{"compound": "CaNiRh2Ga4", "space_group": "R-3m", "method": "r2SCAN meta-GGA", "reflectance (450 nm) [%]": 44, "reflectance (550 nm) [%]": 52, "reflectance (633 nm) [%]": 63, "reflectance (650 nm) [%]": 63}
{"compound": "Ba3Ag2Ga9", "space_group": "Immm", "method": "r2SCAN meta-GGA", "reflectance (450 nm) [%]": 60, "reflectance (550 nm) [%]": 61, "reflectance (633 nm) [%]": 60, "reflectance (650 nm) [%]": 60}
{"compound": "SrCaGa3", "space_group": "Cmcm", "method": "r2SCAN meta-GGA", "reflectance (450 nm) [%]": 40, "reflectance (550 nm) [%]": 51, "reflectance (633 nm) [%]": 53, "reflectance (650 nm) [%]": 52}
{"compound": "Nb6W5Al", "space_group": "Immm", "method": "r2SCAN meta-GGA", "reflectance (450 nm) [%]": 54, "reflectance (550 nm) [%]": 59, "reflectance (633 nm) [%]": 63, "reflectance (650 nm) [%]": 63}
{"compound": "Mg14ZnGa", "space_group": "P-6m2", "method": "r2SCAN meta-GGA", "reflectance (450 nm) [%]": 90, "reflectance (550 nm) [%]": 90, "reflectance (633 nm) [%]": 89, "reflectance (650 nm) [%]": 89}
{"compound": "ZrWRh6", "space_group": "P4/mmm", "method": "r2SCAN meta-GGA", "reflectance (450 nm) [%]": 63, "reflectance (550 nm) [%]": 65, "reflectance (633 nm) [%]": 66, "reflectance (650 nm) [%]": 66}
{"compound": "Ba2Sr4As3F2", "space_group": "I4/mmm", "method": "r2SCAN+rVV10", "reflectance (450 nm) [%]": 31, "reflectance (550 nm) [%]": 25, "reflectance (633 nm) [%]": 23, "reflectance (650 nm) [%]": 22}
{"compound": "YbNi2B2C", "space_group": "I4/mmm", "method": "r2SCAN meta-GGA", "reflectance (450 nm) [%]": 53, "reflectance (550 nm) [%]": 53, "reflectance (633 nm) [%]": 56, "reflectance (650 nm) [%]": 57}
{"compound": "HfTaMo6", "space_group": "Amm2", "method": "r2SCAN meta-GGA", "reflectance (450 nm) [%]": 58, "reflectance (550 nm) [%]": 60, "reflectance (633 nm) [%]": 59, "reflectance (650 nm) [%]": 60}
{"compound": "SrMgAuGa2", "space_group": "Imm2", "method": "r2SCAN meta-GGA", "reflectance (450 nm) [%]": 60, "reflectance (550 nm) [%]": 63, "reflectance (633 nm) [%]": 53, "reflectance (650 nm) [%]": 51}
{"compound": "La4AuAsSe2", "space_group": "P2/m", "method": "r2SCAN+rVV10", "reflectance (450 nm) [%]": 24, "reflectance (550 nm) [%]": 20, "reflectance (633 nm) [%]": 20, "reflectance (650 nm) [%]": 24}
{"compound": "PdPt3Al4", "space_group": "R3", "method": "r2SCAN meta-GGA", "reflectance (450 nm) [%]": 48, "reflectance (550 nm) [%]": 47, "reflectance (633 nm) [%]": 55, "reflectance (650 nm) [%]": 56}
{"compound": "Zr2V3Si", "space_group": "P6_3/mmc", "method": "r2SCAN meta-GGA", "reflectance (450 nm) [%]": 53, "reflectance (550 nm) [%]": 53, "reflectance (633 nm) [%]": 57, "reflectance (650 nm) [%]": 57}
{"compound": "CaCu2Zn2", "space_group": "I4/mmm", "method": "r2SCAN meta-GGA", "reflectance (450 nm) [%]": 74, "reflectance (550 nm) [%]": 83, "reflectance (633 nm) [%]": 84, "reflectance (650 nm) [%]": 84}
{"compound": "Co3Ni", "space_group": "P6_3/mmc", "method": "r2SCAN meta-GGA", "reflectance (450 nm) [%]": 68, "reflectance (550 nm) [%]": 71, "reflectance (633 nm) [%]": 70, "reflectance (650 nm) [%]": 69}
{"compound": "La3Zn11", "space_group": "Immm", "method": "r2SCAN meta-GGA", "reflectance (450 nm) [%]": 65, "reflectance (550 nm) [%]": 65, "reflectance (633 nm) [%]": 64, "reflectance (650 nm) [%]": 63}